DFT results

Task: estimate the r2SCAN+rVV10 result for CsRb3K2I6 (C2/m).
Answer: mean atomic volume 48.2 Å³ per atom

Task: estimate the r2SCAN meta-GGA result for Mg3Au2Ga4 (C2/m, No. 12).
Answer: mean atomic volume 18.4 Å³ per atom

Task: estimate the r2SCAN+U result for Na2CuCoF6 (P21/c, No. 14).
Answer: average QTAIM atomic volume of Na 8.1 Å^3, average QTAIM atomic volume of Cu 8.7 Å^3, average QTAIM atomic volume of Co 9.1 Å^3 and average QTAIM atomic volume of F 13.7 Å^3

Task: estimate the r2SCAN meta-GGA result for Zn2Ga3Al2 (Immm, No. 71).
Answer: lightness (L*) 93, CIELAB a* -1, CIELAB b* 0.00 and C* (CIELAB color) 1